## Pd5AuSb (P4/mmm)
r²SCAN results
real relative permittivity (n² − k²) at 633 nm: -7.4
imaginary part of the dielectric constant at a wavelength of 633 nm: 16

## Ba2Ca2Bi2S (I4/mmm, no. 139)
r2SCAN+rVV10 results
band gap pressure coefficient: -48.9 meV/GPa
calculated dE_g/d ln V: 1.78 eV
calculated slope of the minimum direct gap vs. ln(V/V_0): 1.78 eV
bulk modulus: 36.5 GPa

## Na2BiCrF8 (Cmmm, no. 65)
r2SCAN+U results
average Na Bader charge: 0.91 e
average Bi Bader charge: 2.26 e
average Cr Bader charge: 2.06 e
average F Bader charge: -0.77 e

## LaEr3S6 (P21/m)
r²SCAN results
44 component of the elastic stiffness tensor in Voigt notation: 41.1 GPa
55 component of the elastic stiffness tensor in Voigt notation: 37.5 GPa
66 component of the elastic stiffness tensor in Voigt notation: 28.9 GPa
15 component of the elastic stiffness tensor in Voigt notation: 0.4 GPa
25 component of the elastic stiffness tensor in Voigt notation: -0.7 GPa
35 component of the elastic stiffness tensor in Voigt notation: -10.6 GPa

## C7H6CuIN4 (P-1, no. 2)
r2SCAN+rVV10 shifted to the HSE06 gap results
refractive index n (λ → ∞): 1.95
high-frequency dielectric constant ε_∞: 3.81
real refractive index (589 nm): 2.08
birefringence Δn at long wavelengths: 0.381
birefringence at 589 nm: 0.448
threshold energy for direct absorption of 1 per micrometer: 2.53 eV

## C30H44P2PtS2 (P-1)
r2SCAN+rVV10 results
formation energy: -0.06 eV atom⁻¹

## SrLa3Al8 (P3m1)
r²SCAN results
EFG V_zz (Sr): 0.93 ×10²¹ V/m²
electric field gradient asymmetry η at the strontium nucleus: 0.00
absolute value of the nuclear quadrupole coupling constant of strontium: 6.83 MHz
Sr NQR frequency ν_NQR (highest line): 1.14 MHz

## CaGaSn (P3m1, no. 156)
r²SCAN results
intraband plasma frequency: 3.90 eV
r.m.s. Fermi speed: 6.67 ×10⁵ m/s
product of resistivity and mean free path: 22.5 ×10⁻¹⁶ Ω m²
smallest intraband plasma frequency: 3.65 eV
ħω_p (max): 4.36 eV
resistivity scaling figure of merit ρλ for the best axis: 17.6 ×10⁻¹⁶ Ω m²